First-principles data

Calculations on TiSi on Si(111), with segregated Mo with r2SCAN with HSE06 band edges (remark: this method failed its lab check) yield an n-type Schottky barrier height of 0.40 eV and a p-type Schottky barrier height of 0.72 eV.

With r2SCAN with HSE06 band edges, we obtain for the 4H-SiC(0001)/erbium arsenide interface (remark: this method failed its lab check; 4f levels left out) an n-type Schottky barrier height of 1.74 eV and a p-type Schottky barrier height of 1.40 eV.

With r2SCAN+rVV10 with HSE06 band edges, we obtain for I41md NbP(103) on R-3m RbSmS2(10-14) (remark: this method failed a lab check: a barrier's change between two metals on one substrate; 4f levels left out) an n-type Schottky barrier height of 1.31 eV and a p-type Schottky barrier height of 1.78 eV.

Calculations on amorphous Hf0.8B0.2O1.9 on Si with r2SCAN with hybrid band edges (remark: a learned potential made the glass; this method failed its lab check) yield a conduction band step from Si to Hf0.8B0.2O1.9 of 1.719 eV and a valence band step from Hf0.8B0.2O1.9 to Si of 3.484 eV.

With r2SCAN with HSE06 band edges, we obtain for Zr5Ge3 on SiGe(110) an n-type Schottky barrier height of 0.38 eV and a p-type Schottky barrier height of 0.65 eV.

Calculations on LaC2 on ZnO(10-10) with r2SCAN with HSE06 band edges (remark: this method failed its lab check) yield an n-type Schottky barrier height of -0.13 eV and a p-type Schottky barrier height of 2.63 eV.

With r2SCAN with hybrid band edges, we obtain for an a-B0.9Ga0.1O1.5/4H-SiC gate stack (remark: a learned potential made the glass; this method failed a lab check: barrier for electrons) a conduction band step from 4H-SiC to B0.9Ga0.1O1.5 of 2.274 eV.

With r2SCAN with HSE06 band edges, we obtain for Ta2Co on InAlP2(001) (remark: this method failed its lab check) an n-type Schottky barrier height of 1.11 eV and a p-type Schottky barrier height of 1.13 eV.